First-principles data

a (100)-oriented DyNi₂Ge₂ surface (I4/mmm, tetragonal) (film 4.0 angstroms in thickness) was studied in r2SCAN meta-GGA, where its γ_surf equals 1.39 J/m2.
Within MACE-MPA-0 (machine-learned potential), a (100)-oriented Mg₂Pd₃Zn₄ surface (C2/m, monoclinic) (film 8.3 angstroms in thickness) is found to have a γ_surf of 1.19 J/m2.
In experiments on CdO (Fm-3m), the mean surface energy is 0.5 J/m² (rough surface enthalpy from heat of dissolution of powder, heat of solution calorimetry). a (111)-oriented cadmium oxide surface (Pm3̄n, cubic) (film 3.6 angstroms in thickness) was studied in r²SCAN+rVV10 (remark: doubtful: it includes the strain energy of another functional's geometry), where its γ_surf equals 0.69 J/m2.
Within r2SCAN meta-GGA, a (100)-oriented Zr₄PtZn surface (C2/m, monoclinic) (film 10.9 angstroms in thickness) (remark: doubtful: it includes the strain energy of another functional's geometry) is found to have a γ_surf of 2.14 J/m2.
a (100)-oriented MnFe₃PtNi₃ surface (Imm2, orthorhombic) (film 8.9 angstroms in thickness) was studied in MACE-MPA-0 (machine-learned potential), where its γ_surf equals 2.26 J/m2.
The (110) surface of Y2PdGa (Fm-3m) (7.4 Å film) was studied in MACE-MPA-0 (machine-learned potential), where its γ_surf equals 0.89 J/m2.
a (010)-oriented Na₂PtS₂ surface (Immm, orthorhombic) (film 9.9 angstroms in thickness) was studied in HSE06 hybrid DFT (remark: doubtful: it includes the strain energy of another functional's geometry), where its γ_surf equals 0.52 J/m2.
a (112̄0)-oriented BaOsFeO₆ surface (P312, trigonal) (film 10.2 angstroms in thickness) was studied in DFT (PBEsol) (remark: doubtful), where its γ_surf equals 0.70 J/m2.
Within MACE-MPA-0 (machine-learned potential), a (100)-oriented RbKSb₂S₄ surface (C2, monoclinic) (film 19.0 angstroms in thickness) is found to have a γ_surf of 0.22 J/m2.
a (010)-oriented Ag₅Cu₄ surface (Fmm2, orthorhombic) (film 11.8 angstroms in thickness) was studied in HSE12 (remark: doubtful: it includes the strain energy of another functional's geometry), where its γ_surf equals 0.93 J/m2.
a (010)-oriented AuGaTe₃ surface (P1̄, triclinic) (film 19.2 angstroms in thickness) was studied in DFT (PBEsol), where its γ_surf equals 0.24 J/m2.
Within r²SCAN+SOC, a (110)-oriented MgTi₂Nb surface (P4/mmm, tetragonal) (film 11.7 angstroms in thickness) is found to have a γ_surf of 1.79 J/m2.
Within GAM, a (100)-oriented Sc₂S₂Se surface (Immm, orthorhombic) (film 11.1 angstroms in thickness) (remark: doubtful: it includes the strain energy of another functional's geometry) is found to have a γ_surf of 0.76 J/m2.
a (110)-oriented Cu₂HfSe₂Te surface (C2/m, monoclinic) (film 7.7 angstroms in thickness) was studied in DFT (PBEsol), where its γ_surf equals 0.58 J/m2.
a (101̄1)-oriented Ir₃Co₂ surface (R3̄m, rhombohedral) (film 9.2 angstroms in thickness) was studied in DFT (PBEsol), where its γ_surf equals 3.10 J/m2.
a (112̄0)-oriented SnSi₃C₂Ge₂ surface (P3m1, trigonal) (film 5.4 angstroms in thickness) was studied in r2SCAN meta-GGA, where its γ_surf equals 0.88 J/m2.
The (100) surface of ZrCoGe (P4/nmm) (9.5 Å film) was studied in MACE-MPA-0 (machine-learned potential), where its γ_surf equals 2.07 J/m2.
a (110)-oriented Zr₄Ta₂C₅ surface (C2/m, monoclinic) (film 9.3 angstroms in thickness) was studied in HSE06 hybrid DFT (remark: doubtful: it includes the strain energy of another functional's geometry), where its γ_surf equals 2.87 J/m2.
a (101)-oriented Ti₄CuBi₂ surface (I4/mcm, tetragonal) (film 10.9 angstroms in thickness) was studied in DFT (PBEsol), where its γ_surf equals 1.56 J/m2.
a (101̄0)-oriented Sc₆Zr₂Ag surface (P6̄2m, hexagonal) (film 14.6 angstroms in thickness) was studied in WC (remark: doubtful: it includes the strain energy of another functional's geometry), where its γ_surf equals 1.71 J/m2.
Within r2SCAN meta-GGA, a (100)-oriented FrK₂CrO₄ surface (I4̄2m, tetragonal) (film 15.9 angstroms in thickness) is found to have a γ_surf of 0.37 J/m2.
a (110)-oriented Ga₂NP surface (Pmc2₁, orthorhombic) (film 12.1 angstroms in thickness) was studied in DFT (PBEsol), where its γ_surf equals 0.73 J/m2.
Within r2SCAN meta-GGA, a (010)-oriented NiGeP₃ surface (Cc, monoclinic) (film 5.3 angstroms in thickness) is found to have a γ_surf of 0.96 J/m2.
Within HSE06 hybrid DFT, the (11-20) surface of ZrNbCAs (P-3m1) (8.4 Å film) (remark: doubtful: it includes the strain energy of another functional's geometry) is found to have a γ_surf of 2.36 J/m2.
a (101)-oriented VMo₄Si₃ surface (I4/mcm, tetragonal) (film 10.7 angstroms in thickness) was studied in r2SCAN meta-GGA, where its γ_surf equals 2.55 J/m2.
a (101̄1)-oriented Ta₁₀Ge₇ surface (P3̄1m, trigonal) (film 8.4 angstroms in thickness) was studied in r2SCAN meta-GGA, where its γ_surf equals 1.86 J/m2.
Within DFT (PBEsol), the (110) surface of TaRhAl2 (P4/mmm) (16.5 Å film) is found to have a γ_surf of 2.22 J/m2.
a (100)-oriented FePdNi₄ surface (C2/m, monoclinic) (film 11.3 angstroms in thickness) was studied in PET-OMat-S (machine-learned potential), where its γ_surf equals 2.25 J/m2.
Within DFT-LDA, a (010)-oriented NaSO₂Br surface (P2₁/m, monoclinic) (film 8.2 angstroms in thickness) (remark: doubtful: it includes the strain energy of another functional's geometry) is found to have a γ_surf of 0.27 J/m2.
a (110)-oriented CuBO₂ surface (I4̄2d, tetragonal) (film 6.1 angstroms in thickness) was studied in r2SCAN meta-GGA, where its γ_surf equals 0.50 J/m2.
a (110)-oriented Ag₄SnSb surface (P4/mmm, tetragonal) (film 10.5 angstroms in thickness) was studied in HSE06 hybrid DFT (remark: doubtful: it includes the strain energy of another functional's geometry), where its γ_surf equals 0.27 J/m2.
a (101)-oriented Ti₅AuIn₄ surface (P4/mmm, tetragonal) (film 11.7 angstroms in thickness) was studied in r²SCAN+SOC (remark: doubtful: it includes the strain energy of another functional's geometry), where its γ_surf equals 1.67 J/m2.